DFT results

Crystal  Space group  Case  Functional  Remark  Result  measured
CuSiF6·4H2O  P21/c  (111) surface, ending in F over 2 H, from the bulk band edges  hybrid DFT (HSE06)  -  E_vac − E_VBM 8.87 eV  -
m-O2Zr  -  Sr-for-Zr substitution (Sr_{Zr})  hybrid DFT (HSE06)  the host may rearrange around Sr_Zr(+2)  metastable trap level Et − Ev (2+/1+) 0.53 eV; metastable trap depth Ec − Et (2+/1+) 4.68 eV  -
Cu2ZnGeS1.5Se2.5  I-42m  random alloy  hybrid DFT (HSE06)  -  theoretical Eg bowing factor 0.15 eV  -
sodium lanthanum titanium oxide (NaLaTiO4)  P4/nmm, #129  (001) surface, terminated by Na over O  DFT (r2SCAN)  -  surface energy per unit area 0.45 J/m²  -
CuMoF6  P-1  (010) surface, ending in F over F and F, from the bulk band edges  r2SCAN+U  -  E_vac − E_VBM 7.57 eV  -
Al2CaO6Si  Cc, #9  Mg-for-Al substitution (Mg_{Al}), position 4a, x/a = 0.01, y/b = 0.41, z/c = 0.52  r2SCAN with HSE06 band edges  -  number of unpaired electrons (q = 0) 1; number of unpaired electrons (q = -1) 0.00  -
AsGe2P3Zn2  C2, #5  Al-for-Zn substitution (Al_{Zn}), under the most favorable growth conditions for the defect  r2SCAN with HSE06 band edges  -  formation energy with the Fermi level at midgap 0.56 eV  -
F4O5Sr3Ti2  I4/mmm, #139  (101) surface, terminated by half a layer of Sr over O, from the bulk band edges  hybrid DFT (HSE06)  -  electron affinity χ 2.22 eV  -
CaSnO3  R-3  -  DFT (r2SCAN)  -  formation energy -2.49 eV/atom  -
Cd4STe3  Pmn21, #31  vacancy on the Cd sublattice (V_{Cd}), 4b site (0.23, 0.68, 0.0), under growth conditions most favorable to the defect  r2SCAN+rVV10 with HSE06 band edges  further charges may be stable  formation energy with the Fermi level at midgap 1.43 eV  -
TmP5  P21/m  (10-1) surface, ending in 2 P over TmP2  DFT (r2SCAN)  -  surface energy per unit area 0.92 J/m²  -
zincite (OZn)  -  Li-for-Zn substitution (Li_{Zn})  DD-RSH-CAM  further charges may be stable  trap level Et − Ev (1+/0) 0.67 eV; trap depth Ec − Et (1+/0) 3.25 eV; trap level Et − Ev (0/1-) 1.42 eV; trap depth Ec − Et (0/1-) 2.50 eV  OZn (P63mc): defect level above the valence band 800 meV (for Li, deep acceptor, Zn site), defect level above the valence band 300 meV (for Li, shallow acceptor, approximate)
calcium copper zinc arsenide (Ca3Cu2Zn2As4)  P-3m1, #164  O-for-As substitution (O_{As}), 2d (1/3, 2/3, z) with z = 0.39  r2SCAN with HSE06 band edges  further charges may be stable  trap level Et − Ev (0/1-) 0.01 eV; trap depth Ec − Et (0/1-) 0.66 eV  -
CaCu4P3  P4/mmm  (001) surface, ending in half a plane of Ca over P  DFT (r2SCAN)  -  mean of the two principal surface stresses (tension positive) 2.6 N/m  -
indium aluminum telluride (InAlTe3)  Cc, #9  vacancy on the Al sublattice (V_{Al})  r2SCAN+rVV10 with HSE06 band edges  -  trap level Et − Ev (1+/0) 0.21 eV; trap depth Ec − Et (1+/0) 1.40 eV; trap level Et − Ev (0/1-) 0.48 eV; trap depth Ec − Et (0/1-) 1.12 eV; trap level Et − Ev (1-/2-) 1.05 eV; trap depth Ec − Et (1-/2-) 0.56 eV  -
zirconium vanadium carbide (Zr3V3C)  Fd-3m, #227  isolated Si impurity  DFT (r2SCAN)  it replaces V  enthalpy of dissolution per solute atom at saturation 0.22 eV; misfit volume ΔV -1.8 Å³ per solute atom  -